Simulation summary

D8m Mo5Si3, +1.5% uniaxial strain along [110] by DFT-LDA => density of states N(E) averaged over approximately EF ± 0.4 eV 0.663 states/eV per atom
Fe4Co3PdB4 (space group Amm2), +5.4% shear strain between [100] and [010] by r2SCAN meta-GGA => density of states N(E) averaged over approximately EF ± 0.4 eV 0.567 states/eV per atom, near-EF spin polarization -51.76 %, maximum local spin moment 2.462 μB
Sn4PbAs2 (space group P1) by DFT (PBEsol) => density of states N(E) averaged over approximately EF ± 0.4 eV 0.276 states/eV per atom
Mg2Ti3GaO8 (space group R-3m), on the lattice of Mg2Al3GaO8 by optPBE-vdW => density of states N(E) averaged over approximately EF ± 0.4 eV 0.442 states/eV per atom
CaMg5ZnCu (space group C2) by DFT (PBEsol) => density of states N(E) averaged over approximately EF ± 0.4 eV 0.461 states/eV per atom
Y5Ge3 (space group P63/mcm), at 1.5 GPa by DFT-LDA => density of states N(E) averaged over approximately EF ± 0.4 eV 0.634 states/eV per atom
PuSi2 (space group Cmmm) by PBEsol+SOC => density of states N(E) averaged over approximately EF ± 0.4 eV 1.426 states/eV per atom, maximum local spin moment 4.394 μB, maximum absolute site-resolved orbital moment m_orb 2.192 μB
CeFe2Mg3 (space group P6/mmm), on the lattice of CeFe2Al3 by DFT (PBEsol) (remark: doubtful) => density of states N(E) averaged over approximately EF ± 0.4 eV 1.809 states/eV per atom, maximum local spin moment 1.753 μB
La2IrO5 (space group I4/m) by r2SCAN meta-GGA => density of states N(E) averaged over approximately EF ± 0.4 eV 0.603 states/eV per atom
MgZr2Pt9 (space group P4/mmm), +2% biaxial strain in the (110) plane by r2SCAN+D3(BJ)+SOC => density of states N(E) averaged over approximately EF ± 0.4 eV 0.537 states/eV per atom
PdFe15 (space group Pm-3m) by r2SCAN meta-GGA => density of states N(E) averaged over approximately EF ± 0.4 eV 0.676 states/eV per atom, near-EF spin polarization -61.27 %, maximum local spin moment 2.824 μB
TiNb3S8 (space group P-3m1) by HSE06+D3(BJ) => density of states N(E) averaged over approximately EF ± 0.4 eV 0.338 states/eV per atom
Sc6IrCo5 (space group Cmmm), +4.5% uniaxial strain along [001] by r2SCAN meta-GGA => density of states N(E) averaged over approximately EF ± 0.4 eV 0.534 states/eV per atom, near-EF spin polarization -19.00 %
WTaCo8Al2 (space group P3m1) by r2SCAN meta-GGA => density of states N(E) averaged over approximately EF ± 0.4 eV 0.962 states/eV per atom, near-EF spin polarization -41.25 %, maximum local spin moment 1.756 μB
Mn6CoPtNi4 (space group Amm2) by HSE06 hybrid DFT => density of states N(E) averaged over approximately EF ± 0.4 eV 0.120 states/eV per atom, near-EF spin polarization 88.56 %, maximum local spin moment 3.987 μB
LaCoGe (space group P4/nmm), spins alternating (100) planes by DFT (PBEsol) (remark: doubtful) => density of states N(E) averaged over approximately EF ± 0.4 eV 0.773 states/eV per atom, maximum local spin moment 0.446 μB
TiCo4Ge6 (space group I-42m) by DFT (PBEsol) (remark: doubtful: the average over energy may be far from the value at the Fermi level itself, and can even change the other way) => density of states N(E) averaged over approximately EF ± 0.4 eV 0.609 states/eV per atom
V3As2 (space group P4/m), -4.5% biaxial strain in the (110) plane by TM => density of states N(E) averaged over approximately EF ± 0.4 eV 0.717 states/eV per atom, near-EF spin polarization 8.80 %, maximum local spin moment 1.277 μB
VW3Se8 (space group Pmm2), -1.5% biaxial strain in the (010) plane by TASK => density of states N(E) averaged over approximately EF ± 0.4 eV 0.248 states/eV per atom
SrPd4O8 (space group R-3m) by DFT-LDA => density of states N(E) averaged over approximately EF ± 0.4 eV 0.798 states/eV per atom
MnNi2Mg3 (space group P4/mmm) by r2SCAN meta-GGA (remark: not the ground state) => density of states N(E) averaged over approximately EF ± 0.4 eV 0.503 states/eV per atom, maximum local spin moment 4.194 μB
La3CdO4 (space group R-3m), on the lattice of Cm3CdO4 by HSE06 hybrid DFT => density of states N(E) averaged over approximately EF ± 0.4 eV 0.258 states/eV per atom
BiV2F9 (space group P321) by DFT (PBEsol) => density of states N(E) averaged over approximately EF ± 0.4 eV 0.456 states/eV per atom, near-EF spin polarization 100 %, maximum local spin moment 1.859 μB
Ca2GaTe4 (space group P21/m) by optB88-vdW => density of states N(E) averaged over approximately EF ± 0.4 eV 0.107 states/eV per atom